When MoF6 adsorbed on (0001)-oriented β-Si₃N₄ surface exposing 6.0 Si-H sites/nm² and 6.0 NH sites/nm² (1.50 nm² cell) is calculated with optB88-vdW//r²SCAN+rVV10 (remark: not checked against measurements; includes a rearrangement of the surface; the adsorbed molecule has a nearly broken bond), the molecular adsorption energy (negative if bound) is -1.39 eV.
We ran optB88-vdW//r²SCAN+rVV10 on (cyclopentadienyl)trimethoxohafnium adsorbed on a full inhibitor layer of butanethiol (bound by BuSH → C4H9S* + ½ H2; 6.1 per nm²), less one molecule per cell, on Cu(111) (clean surface) (1.48 nm² cell) (remark: not checked against measurements) and found that its molecular adsorption energy (negative if bound) is -1.05 eV.
When bis(N,N'-diisopropylacetamidinato)manganese adsorbed on a full inhibitor layer of (dimethylamino)trimethylsilane (bound by SiMe3(NMe2) + H* → SiC3H9* + C2H7N; 0.7 per nm²) on methylated amorphous SiO₂ as a model for SiOCH, with 2.8 Si–CH₃ nm⁻² and 1.4 OH nm⁻² (1.45 nm² cell) is calculated with r²SCAN+rVV10 (remark: not checked against measurements; one patch of a glass that a learned potential made; the slab may have a lower form), the molecular adsorption energy (negative if bound) is -0.97 eV.
We ran r²SCAN+rVV10 on MoCl5 adsorbed on a full inhibitor layer of (dimethylamino)trimethylsilane (bound by SiMe3(NMe2) → SiC5H14N* + ½ H2; 2.0 per nm²) on bare Rh(111) (0.99 nm² cell) (remark: not checked against measurements; r2SCAN+rVV10's magnetism here may be an artefact; the inhibitors move aside, over an unknown barrier) and found that its molecular adsorption energy (negative if bound) is -4.02 eV.
When Mo(CO)6 adsorbed on a full inhibitor layer of 3-hexyne (bound by hexyne → C6H9* + ½ H2; 3.3 per nm²), less one molecule per cell, on Mo(110) (clean surface) (1.54 nm² cell) is calculated with r²SCAN+rVV10 (remark: not checked against measurements), the molecular adsorption energy (negative if bound) is -0.52 eV.
We ran optB88-vdW//r²SCAN+rVV10 on tetrakis(ethylmethylamido)hafnium adsorbed on a full inhibitor layer of butanethiol (bound by BuSH → C4H9S* + ½ H2; 6.1 per nm²) on W(110) (clean surface) (1.48 nm² cell) (remark: not checked against measurements) and found that its molecular adsorption energy (negative if bound) is -0.81 eV.
When bis(ethylcyclopentadienyl)ruthenium adsorbed on a full inhibitor layer of butanethiol (bound by BuSH → C4H9S* + H*; 4.4 per nm²), less one molecule per cell, on bare Pnma-NiSi(010) (b < a, c) (1.13 nm² cell) is calculated with r²SCAN+rVV10 (remark: not checked against measurements; a better pose may have been missed; the reference layer relaxed to a lower form; the slab has a lower form), the molecular adsorption energy (negative if bound) is -0.64 eV.
We ran rev-vdW-DF2//r²SCAN+rVV10 on TiI4 adsorbed on a full inhibitor layer of butanethiol (bound by BuSH → C4H9S* + ½ H2; 5.7 per nm²) on Ru(0001) (clean surface) (1.57 nm² cell) (remark: not checked against measurements) and found that its molecular adsorption energy (negative if bound) is -0.69 eV.
We ran optB88-vdW//r²SCAN+rVV10 on MoO2Cl2 adsorbed on a full inhibitor layer of pyridine (bound by pyridine → C5H4N* + H*; 2.0 per nm²) on model native oxide of Mo: a-MoO₃, 4.1 OH nm⁻² (1.46 nm² cell) (remark: not checked against measurements; a structure isn't fully relaxed; its electronic state is in doubt; one patch of a glass that a learned potential made) and found that its molecular adsorption energy (negative if bound) is -1.80 eV.
We ran r²SCAN+rVV10 on MoCl5 adsorbed on a full inhibitor layer of p-toluidine (bound by toluidine → C7H8N* + ½ H2; 5.6 per nm²) on pristine TiN(100) (1.78 nm² cell) (remark: not checked against measurements; the adsorbed precursor is ionized, so this holds only at about one per cell) and found that its molecular adsorption energy (negative if bound) is -1.34 eV.
We ran rev-vdW-DF2//r²SCAN+rVV10 on HfCl4 adsorbed on a full inhibitor layer of bis(dimethylamino)dimethylsilane (bound by SiMe2(NMe2)2 + H* → SiC4H12N* + C2H7N; 1.4 per nm²), less one molecule per cell, on Cu₂O(100) slab with 5.6 bridge-bonded OH per nm² (native Cu oxide model) (1.43 nm² cell) (remark: not checked against measurements) and found that its molecular adsorption energy (negative if bound) is -1.43 eV.
When tricarbonyl(2,3-dimethylbutadiene)ruthenium adsorbed on non-crystalline Al₂O₃ with an areal fluorine density of 7.2 atoms nm⁻² (1.11 nm² cell) is calculated with r²SCAN+rVV10 (remark: not checked against measurements; one patch of a glass that a learned potential made; the slab has a lower form), the molecular adsorption energy (negative if bound) is -1.23 eV.
When H2 adsorbed on Si(100)-(2×1), with one H on each dimer atom, carrying the product of MoOF4 → MoOF4* (with new covalent bonds, with further changes of bonds) (1.18 nm² cell) is calculated with r²SCAN+rVV10 (remark: not checked against measurements; the precursor's own reaction is doubtful), the molecular adsorption energy (negative if bound) is -0.12 eV.
When MoCl5 adsorbed on a full inhibitor layer of butanal (bound by butanal + H* → C4H9O*; 3.0 per nm²), less one molecule per cell, on m-ZrO₂(-111) hydroxylated with 4.5 bridging OH nm⁻² (1.33 nm² cell) is calculated with optB88-vdW//r²SCAN+rVV10 (remark: not checked against measurements), the molecular adsorption energy (negative if bound) is -1.63 eV.
We ran HSE06-D3(BJ)//r²SCAN+rVV10 on MoCl5 adsorbed on a full inhibitor layer of (dimethylamino)trimethylsilane (bound by SiMe3(NMe2) + F* → C2H6N* + SiC3H9F; 2.5 per nm²), less one molecule per cell, on non-crystalline HfO₂ with an areal fluorine density of 6.7 atoms nm⁻² (1.19 nm² cell) (remark: not checked against measurements; one patch of a glass that a learned potential made; the slab has a lower form) and found that its molecular adsorption energy (negative if bound) is -1.97 eV.
When H2 adsorbed on AlN(0001), with NH2 on three in four of the top Al atoms and NH3 on the rest, carrying the product of Ru(dmbd)(CO)3 → Ru(dmbd)(CO)2* + CO (1.00 nm² cell) is calculated with rev-vdW-DF2//r²SCAN+rVV10 (remark: not checked against measurements; the polar slab has an unscreened field; the precursor's own reaction is doubtful), the molecular adsorption energy (negative if bound) is -0.08 eV.
We ran ωB97M-V//r²SCAN+rVV10 on tetrakis(dimethylamido)hafnium adsorbed on Si0.5Ge0.5(100), with OH on each dimer's Si and H on its Ge, on alternate sides of the row (1.22 nm² cell) (remark: not checked against measurements; one random arrangement of the alloy) and found that its molecular adsorption energy (negative if bound) is -1.21 eV.
We ran optB88-vdW//r²SCAN+rVV10 on MoCl5 adsorbed on a full inhibitor layer of butanethiol (bound by BuSH + OH* → C4H9S* + H2O; 3.1 per nm²), less one molecule per cell, on a-Ta₂O₅ slab with 4.7 surface OH per nm² (1.27 nm² cell) (remark: not checked against measurements; one patch of a glass that a learned potential made; the slab has a lower form) and found that its molecular adsorption energy (negative if bound) is -1.61 eV.
We ran r²SCAN+rVV10 on H2O adsorbed on a full inhibitor layer of trimethoxy(propyl)silane (bound by Si(nPr)(OMe)3 → SiC5H13O2* + CH3O*; 1.3 per nm²) on clean C54-TiSi₂(001) (1.57 nm² cell) (remark: this method missed its lab check on layers' densities and losses; the slab has a lower form) and found that its molecular adsorption energy (negative if bound) is -0.91 eV.
When MoO2Cl2 adsorbed on a full inhibitor layer of butylphosphonic acid (bound by BuPO3H2 + OH* → PC4H10O3* + H2O; 1.4 per nm²), less one molecule per cell, on native oxide of tungsten, modeled as amorphous WO₃ with 4.1 OH per nm² (1.46 nm² cell) is calculated with r²SCAN+rVV10 (remark: not checked against measurements; one patch of a glass that a learned potential made), the molecular adsorption energy (negative if bound) is -0.87 eV.
We ran r²SCAN+rVV10 on (cyclopentadienyl)tris(dimethylamido)hafnium adsorbed on pristine TiC(100) (1.21 nm² cell) (remark: not checked against measurements) and found that its molecular adsorption energy (negative if bound) is -1.64 eV.
When MoO2Cl2 adsorbed on a full inhibitor layer of acetylacetone (enol) (bound by Hacac + OH* → C5H7O2* + H2O; 2.8 per nm²) on OH-terminated wz-CoO(0001), 5.7 bridge-bonded OH per nm², a model for cobalt's native oxide (1.40 nm² cell) is calculated with optB88-vdW//r²SCAN+rVV10 (remark: not checked against measurements; includes a rearrangement of the surface; this method nearly closes the oxide's gap), the molecular adsorption energy (negative if bound) is -2.54 eV.
When bis(cyclopentadienyl)ruthenium adsorbed on Ir(111) (clean surface) (1.02 nm² cell) is calculated with rev-vdW-DF2//r²SCAN+rVV10 (remark: this method missed its lab check on desorption; crowded by its periodic images; the adsorbed molecule has a nearly broken bond), the molecular adsorption energy (negative if bound) is -2.05 eV.